MACE-MPA-0 (machine-learned potential) run on Ni2AlAs [Pmn21] finished: bulk elastic modulus = 132 GPa
MACE-MPA-0 (machine-learned potential) run on Sc2InGaO6 [R3, rhombohedral] finished: bulk elastic modulus = 162 GPa
PET-OMat-S+D3(BJ) (machine-learned potential) run on ordered AlP0.5As0.5 [Cm, monoclinic] finished: bulk elastic modulus = 81 GPa
PET-OMat-S (machine-learned potential) run on NiZnIn2 [P-3m1, trigonal] finished: bulk elastic modulus = 62 GPa
CHGNet 0.3.0 (machine-learned potential) run on GaAs [P63/mmc] finished: bulk elastic modulus = 41 GPa [observed: GaAs (cubic, F-43m): bulk modulus 75 GPa]
PBEsol+D3(BJ) run on cesium tin iodide [Pm-3m, cubic], on the lattice of CsSnBr3 finished: bulk elastic modulus = 43 GPa
r²SCAN+rVV10 run on ordered NiS0.5Se0.5 [P-6m2, hexagonal] finished: bulk elastic modulus = 140 GPa
MACE-MPA-0 (machine-learned potential) run on Cd2ScAl3O8 [R-3m, rhombohedral] finished: bulk elastic modulus = 160 GPa
MACE-MPA-0 (machine-learned potential) run on ScNb3Al12 [P4mm, tetragonal] finished: bulk elastic modulus = 126 GPa
Stillinger-Weber (force field) run on HgZnSTe [R3m, rhombohedral] finished: bulk elastic modulus = 65 GPa
SevenNet-0 (machine-learned potential) run on Hg6Se5Te [P3m1, trigonal] finished: bulk elastic modulus = 40 GPa
SevenNet-l3i5 (machine-learned potential) run on Fe5Ni3 [Cmmm, orthorhombic] finished: bulk elastic modulus = 142 GPa
SevenNet-l3i5 (machine-learned potential) run on Mn2SSe [P-6m2] (remark: doubtful: it relaxed to a cell whose proportions differ from the given one's by over 8%) finished: bulk elastic modulus = 57 GPa
MACE-MPA-0 (machine-learned potential) run on W7Co [Im-3m, cubic] finished: bulk elastic modulus = 303 GPa
MACE-MPA-0 (machine-learned potential) run on Ta2PtNiSi2 [P21/m, monoclinic] finished: bulk elastic modulus = 257 GPa
optB88-vdW run on ReSTe [R3m] finished: bulk elastic modulus = 46 GPa
DFT (r2SCAN) run on PtCoSi [F-43m] finished: bulk elastic modulus = 221 GPa
PET-OMAD-S (machine-learned potential) run on Hf3VAlSi3 [Pm, monoclinic] finished: bulk elastic modulus = 143 GPa
MEAM (force field) run on ZrAg [R-3m, rhombohedral] finished: bulk elastic modulus = 95 GPa
DFT-PBEsol run on c-hafnium oxide finished: bulk elastic modulus = 272 GPa [observed: HfO2 (PbCl2 type, Pnma): bulk modulus 340 GPa]
SevenNet-0 (machine-learned potential) run on ordered Zr0.5Hf0.5Si2 [P2/c, monoclinic] finished: bulk elastic modulus = 130 GPa
PET-MAD-S 1.6 (machine-learned potential) run on marcasite-type ruthenium diantimonide finished: bulk elastic modulus = 117 GPa
PET-OMat-S (machine-learned potential) run on InGaPBi [Pmm2, orthorhombic] finished: bulk elastic modulus = 44 GPa
MACE-MPA-0 (machine-learned potential) run on ordered Ta0.25Nb0.75C [Pmmm, orthorhombic] finished: bulk elastic modulus = 345 GPa